Calculated properties

compound, case, functional, remark, result
Ru(0001)-(2×2) with 0.25 ML of O in hcp sites, "C atom (bonded to 3 H and C; one of 2 alike) of intact adsorbed tricarbonyl(2,3-dimethylbutadiene)ruthenium, coverage 0.99 per nm²", r²SCAN on r²SCAN+rVV10 geometries, "at best metastable, as a reacted form is lower", Q_Bader of C (ground state) -0.02 e
α-cristobalite SiO2 (101) with silanol number α_OH = 4.9 nm⁻² (single silanols), "C atom (in C6H17HfN2; bonded to 3 H and N; 3.2 Å above the adsorbate-free surface's top heavy atom) of the adsorbed product of the step O-Hf(NEtMe)3* + H2 → O-HfH(NEtMe)2* + HNEtMe (earlier: Hf(NEtMe)4 binds at O-H and loses NEtMe as HNEtMe), coverage 0.61 per nm²", r²SCAN on r²SCAN+rVV10 geometries, the product may have lower forms, "Q_Bader of C (ground state) 0.36 e; Bader charge on C in the core-hole state, including the charge of the hole -0.77 e; increase in the adsorbate's Bader electron population with the core hole (an overestimate of the charge transfer) 0.10"
pristine Mo(110), "C atom (in C6H16NSi; bonded to 3 H and C; one of 4 alike) of reacted SiH3(NiPr2) (split into C6H16NSi (on Mo) and H (on Mo)), coverage 0.89 per nm²", r²SCAN on r²SCAN+rVV10 geometries, other products may be lower, Q_Bader of C (ground state) -0.01 e; spread of the C 1s initial-state shifts across like atoms (highest minus lowest) 0.11 eV
"bare Si(100), with buckled dimers (p(2×2))", "C atom (in C4H10Al; bonded to 2 H, C and Al; one of 2 alike) of reacted AlEt3 (split into C4H10Al (on Si) and C2H5 (on Si)), coverage 0.85 per nm²", r²SCAN on r²SCAN+rVV10 geometries, other products may be lower, "Q_Bader of C (ground state) -0.63 e; Bader charge on C in the core-hole state, including the charge of the hole -1.32 e; increase in the adsorbate's Bader electron population with the core hole (an overestimate of the charge transfer) 0.26; spread of the C 1s initial-state shifts across like atoms (highest minus lowest) 0.08 eV"